Computed values

compound & symmetry & case & functional & remark & result \\
\hline
Sc3SnO2 & P63/mmc & - & rMS-RPBEl & - & density of states within about 0.4 eV of the Fermi level 0.468 states/eV per atom \\
SnPTe$_3$ & Pm & Pm-ordered, unlike-pair fraction 67% & WC & - & density of states within about 0.4 eV of the Fermi level 0.361 states/eV per atom \\
FeCo$_3$Si$_2$ & C2/m & C2/m-ordered, unlike-pair fraction 41% & DFT-r2SCAN & - & density of states within about 0.4 eV of the Fermi level 0.609 states/eV per atom; spin polarisation near the Fermi level -37.90 %; largest spin moment on one atom 2.011 μB \\
Ti6NbAl5 & P2/m & at 12 GPa & LAK & - & density of states within about 0.4 eV of the Fermi level 0.677 states/eV per atom \\
SnAl$_2$GeP$_4$ & Amm2 & Amm2-ordered, unlike-pair fraction 0% & DFT-r2SCAN & - & density of states within about 0.4 eV of the Fermi level 0.146 states/eV per atom; energy relative to the Fmm2 order 4.591 meV/atom \\
Ag$_{12}$NiIn$_3$ & P4/mmm & +1.2% strain applied along the [001] axis & DFT-r2SCAN & - & density of states within about 0.4 eV of the Fermi level 0.342 states/eV per atom; energy relative to the unstrained cell 0.296 meV/atom; uniaxial stress, positive in tension 0.549 GPa \\
In$_4$Al$_2$N$_5$As & P3m1 & cell parameters taken from In$_4$Ga$_2$N$_5$As & rev-vdW-DF2 & - & density of states within about 0.4 eV of the Fermi level 0.203 states/eV per atom \\
ZnTaNbSb$_3$ & I2$_1$2$_1$2$_1$ & - & DFT-r2SCAN & - & density of states within about 0.4 eV of the Fermi level 0.372 states/eV per atom \\
Sc$_5$GeSeS$_4$ & C2/m & (010) plane strained biaxially by +1.2% & DFT-r2SCAN & - & density of states within about 0.4 eV of the Fermi level 0.227 states/eV per atom; energy relative to the unstrained cell 3.357 meV/atom; mean in-plane stress, positive in tension 2.130 GPa \\
TiMo$_{15}$ & Pm$\bar{3}$m & - & WC & doubtful & density of states within about 0.4 eV of the Fermi level 0.542 states/eV per atom \\
Co$_5$Al$_7$ & Amm2 & +4.5% shear deformation between [100] and [010] & GAM & - & density of states within about 0.4 eV of the Fermi level 0.851 states/eV per atom; spin polarisation near the Fermi level -44.24 %; largest spin moment on one atom 1.205 μB \\
InNi$_4$ & Immm & NM calculation & mBEEF & - & density of states within about 0.4 eV of the Fermi level 1.357 states/eV per atom \\
Cu2ZnO4 & Fd-3m & - & DFT (LDA) & - & density of states within about 0.4 eV of the Fermi level 0.959 states/eV per atom; largest spin moment on one atom 0.000 μB \\
HfSn$_4$Se$_7$Te$_3$ & P3m1 & - & DFT (LDA) & - & density of states within about 0.4 eV of the Fermi level 0.282 states/eV per atom \\
Ti$_3$ZrBi$_2$P$_2$ & P$\bar{6}$m2 & - & DFT-HSE06 & - & density of states within about 0.4 eV of the Fermi level 0.352 states/eV per atom \\
CrTi$_2$HfC$_2$N$_2$ & Cm & Cm-ordered, unlike-pair fraction 54% & DFT-PBEsol & - & density of states within about 0.4 eV of the Fermi level 0.362 states/eV per atom; spin polarisation near the Fermi level 3.41 %; largest spin moment on one atom 1.803 μB; energy relative to the Cm order with 29% unlike pairs -9.059 meV/atom \\
Sr5Ga5Si & P-6m2 & - & MS-PBEl & - & density of states within about 0.4 eV of the Fermi level 0.341 states/eV per atom \\
Ta$_2$Nb$_2$SiC$_2$ & R3m & R3m-ordered, unlike-pair fraction 14% & DFT-r2SCAN & - & density of states within about 0.4 eV of the Fermi level 0.575 states/eV per atom; energy relative to the R3m order with 43% unlike pairs -6.347 meV/atom \\
U$_2$RuGa$_8$ & P4/mmm & - & mBEEF & not the ground state & density of states within about 0.4 eV of the Fermi level 0.850 states/eV per atom; spin polarisation near the Fermi level 38.14 % \\
Ba$_2$CuFeO$_3$S & P4/nmm & - & DFT-PBEsol & - & density of states within about 0.4 eV of the Fermi level 0.388 states/eV per atom; spin polarisation near the Fermi level -65.37 %; largest spin moment on one atom 3.558 μB \\
Y2TiN3 & Cmmm & - & WC & - & density of states within about 0.4 eV of the Fermi level 0.281 states/eV per atom \\
Hf$_3$TaAu$_8$ & Immm & - & DFT (LDA) & - & density of states within about 0.4 eV of the Fermi level 0.394 states/eV per atom \\
W$_2$IrRh$_3$Al$_2$ & Cmmm & - & optB88-vdW & - & density of states within about 0.4 eV of the Fermi level 0.361 states/eV per atom \\
Y8Te3 & R-3m & on the lattice of Y8Se3 & DFT-r2SCAN & - & density of states within about 0.4 eV of the Fermi level 0.960 states/eV per atom \\